{"formula": "HfSi2/InAlP2(001)", "xc": "r²SCAN with HSE06 band edges", "remark": "this method failed a lab check: a barrier's change between two contacts on one III–V crystal; this method failed a lab check: a barrier's change between two nitrides or other such compounds on Si or Ge", "Φ_Bn [eV]": 1.15, "Φ_Bp [eV]": 1.08}
{"formula": "rhombohedral LiCoO2(10-14)/cubic Ge(110), lattice match 2", "xc": "r²SCAN+rVV10", "interface separation energy [J/m2]": 1.26, "minimum interfacial distance [Å]": 1.91, "interfacial dipole shift [eV]": -0.506}
{"formula": "rhombohedral CsICl2(01-12)/monoclinic BaBiO3(001), lattice match 2", "xc": "r²SCAN+rVV10", "interface separation energy [J/m2]": 0.258, "minimum interfacial distance [Å]": 2.96, "interfacial dipole shift [eV]": 2.04}
{"formula": "A15 Nb3Te(100)/orthorhombic Y3TaO7(010)", "xc": "r²SCAN+rVV10", "minimum interfacial distance [Å]": 2.20, "interfacial dipole shift [eV]": 0.849}
{"formula": "cubic ScSb(100)/trigonal Ag2F(10-10)", "xc": "r²SCAN+rVV10", "interface separation energy [J/m2]": 1.60, "minimum interfacial distance [Å]": 1.98, "contact potential difference [eV]": -0.682}
{"formula": "tetragonal CuBSe2(110)/rhombohedral RbLuSe2(10-14)", "xc": "r²SCAN+rVV10 with HSE06 band edges", "VBM of the film relative to the substrate [eV]": 0.127, "CBM of the film relative to the substrate [eV]": -0.183}
{"formula": "WC-type ZrTe(10-10)/rhombohedral ZnCO3(10-14)", "xc": "r²SCAN+rVV10", "minimum interfacial distance [Å]": 3.21, "interfacial dipole shift [eV]": -0.136}
{"formula": "tetragonal V5Si3(110)/tetragonal WSi2(001)", "xc": "r²SCAN+rVV10", "interface separation energy [J/m2]": 4.63, "minimum interfacial distance [Å]": 2.40, "contact potential difference [eV]": -0.376}
{"formula": "NaTl-type LiGa(111)/cubic K2O(111), lattice match 3", "xc": "r²SCAN+rVV10", "remark": "this method failed a lab check: work of separation", "interface separation energy [J/m2]": 0.831}
{"formula": "hexagonal CaAgAs(10-10)/rhombohedral RbLuSe2(0001)", "xc": "r²SCAN+rVV10 with HSE06 band edges", "VBM of the film relative to the substrate [eV]": 1.40}
{"formula": "cubic ThN(100)/orthorhombic Ca2Sn(001)", "xc": "r²SCAN+rVV10", "minimum interfacial distance [Å]": 2.52, "interfacial dipole shift [eV]": -0.182}
{"formula": "trigonal Te(10-10)/cubic NaF(100)", "xc": "r²SCAN+rVV10 with HSE06 band edges", "VBM of the film relative to the substrate [eV]": 3.97, "CBM of the film relative to the substrate [eV]": -4.46}
{"formula": "Fm-3m Cu(100) on Fm-3m TbN(100)", "xc": "r²SCAN+rVV10 with HSE06 band edges", "remark": "this method failed a lab check: a barrier's change between two metals on one substrate; 4f levels left out", "Φ_Bn [eV]": -0.240, "Φ_Bp [eV]": 0.969}
{"formula": "Ta0.8Hf0.2O2.4–4H-SiC interface", "xc": "r²SCAN with hybrid band edges", "remark": "a learned potential made the glass", "valence-edge offset (hole barrier) [eV]": 2.17}
{"formula": "ScHf6N", "sg": "No. 15", "xc": "r²SCAN+rVV10", "r2SCAN+rVV10 work of adhesion W_ad with Mg(0001) [J/m2]": 2.69, "ratio of work of adhesion to work of cohesion for the interface with Mg(0001) (DFT, r2SCAN+rVV10)": 1.901}
{"formula": "P63/mmc RhTe(10-10) on Pnnm PtO2(100)", "xc": "r²SCAN+rVV10", "minimum interfacial distance [Å]": 2.02, "interfacial dipole shift [eV]": -2.19}
{"formula": "interface between Rh(111) and baddeleyite-type ZrO2(001)", "xc": "r²SCAN+rVV10", "remark": "this method failed a lab check: a work of adhesion's change between two substrates", "work of interfacial separation per unit area [J/m2]": 1.58, "min(W_sep, 2γ_metal) [J/m2]": 1.58, "θ_c [°]": 114}
{"formula": "cubic FeNi3(110) contact on tetragonal ZrO2(100), lattice match 2", "xc": "r²SCAN+rVV10 with HSE06 band edges", "remark": "this method failed a lab check: a barrier's change between two metals on one substrate", "Φ_Bn [eV]": 1.92, "Φ_Bp [eV]": 3.77}
{"formula": "1L-SnS/1L-WSi2N4", "xc": "r²SCAN+rVV10 with HSE06 band edges", "CBM of the top layer relative to the bottom layer [eV]": 0.0974}
{"formula": "I41/amd YSi2(001) on P-4m2 AlInAs2(100) [zincblende (110)]", "xc": "r²SCAN+rVV10", "remark": "this method failed a lab check: work of separation", "interface separation energy [J/m2]": 1.02}
{"formula": "fcc Th(100)/CsCl-type ThTe(110), lattice match 3", "xc": "r²SCAN+rVV10", "interface separation energy [J/m2]": 1.79, "minimum interfacial distance [Å]": 3.13, "contact potential difference [eV]": 0.935}
{"formula": "P63/mmc Mg(0001) on Pm-3m BaZrO3(100)", "xc": "r²SCAN+rVV10", "remark": "this method failed a lab check: work of separation", "interface separation energy [J/m2]": 0.753}
{"formula": "trigonal Ti3O(10-10)/cubic BaTe(100)", "xc": "r²SCAN+rVV10", "minimum interfacial distance [Å]": 2.68, "interfacial dipole shift [eV]": 0.501}
{"formula": "Fm-3m Al(100) on Fm-3m NaF(100)", "xc": "r²SCAN+rVV10 with HSE06 band edges", "remark": "this method failed a lab check: a barrier's change between two metals on one substrate", "Φ_Bn [eV]": 2.76, "Φ_Bp [eV]": 6.08}